Simulation summary

Within GGA-PBE, a (010) film of CoB (about 11 Å thick) is found to have a work function of 4.80 eV.
Within r²SCAN+D3(BJ), a two-dimensional (2D) nanosheet of CdCl2-type MgCl₂ (N = 3 layers) is found to have an ionization potential of 8.48 eV.
A two-dimensional (2D) nanosheet of BiSbTe₃ was studied in LDA, where its ionization potential equals 5.32 eV.
A neutral N vacancy (site 3 of 6) in InAl5N6 [Cm] (36-atom cell) was studied in GGA-PBEsol (remark: doubtful: the moment doesn't fit the electron count, so bands are partly filled on this k-mesh), where its net spin moment of the cell equals 0.776 μB and its largest spin moment on one atom equals 0.055 μB.